Simulation summary

With r2SCAN fit to orders, Monte Carlo, we obtain for MnTaO₄ (I4₁md) (transition: Curie) a Curie temperature from energy mapping of 155 K.
With r2SCAN+U fit to orders, Monte Carlo, we obtain for MnPd₂F₆ (P-31m) (transition: Curie) a Curie temperature from energy mapping of 381 K.
Calculations on RbPdCrF₆ (F-43m) (transition: Curie) with r2SCAN fit to orders, Monte Carlo yield a Curie temperature from energy mapping of 148 K.
Calculations on BiMnO₃ (R-3) (transition: Curie) with r2SCAN+U fit to orders, Monte Carlo yield a Curie temperature from energy mapping of 403 K. When BiMnO3 (monoclinic distorted perovskite) is measured, the Curie temperature is 103 K (saturation magnetisation).
Calculations on Sr₂CrRuO₆ (R-3) (transition: Curie) with r2SCAN fit to orders, Monte Carlo yield a Curie temperature from energy mapping of 625 K.
Calculations on Na2NiFeF7 (Imma) (transition: Curie) with r2SCAN+U fit to orders, Monte Carlo yield a Curie temperature from energy mapping of 88 K. When it is measured, the Curie temperature is 88 K (weberite).
With r2SCAN+U fit to orders, Monte Carlo, we obtain for FeCrO₃ (R-3) (transition: Curie) a Curie temperature from energy mapping of 430 K.
With r2SCAN+U fit to orders, Monte Carlo, we obtain for MnF3 (C2/c) a Curie temperature from energy mapping of 141 K.
With r2SCAN+U fit to orders, Monte Carlo, we obtain for rhombohedral La2NiMnO6 (R-3) a Curie temperature from energy mapping of 258 K. When La2NiMnO6 (double perovskite) is measured, the Curie temperature is 275 K.
Calculations on LiFe₂F₆ (P2) (transition: Curie) with r2SCAN+U fit to orders, Monte Carlo yield a Curie temperature from energy mapping of 84 K.
With r2SCAN+rVV10 fit to orders, Monte Carlo, we obtain for Cs₂CrI₄ (Cmce) a Curie temperature from energy mapping of 285 K.
With r2SCAN+U fit to orders, Monte Carlo, we obtain for MnFe2GeO6 (R3) (transition: Curie) a Curie temperature from energy mapping of 393 K.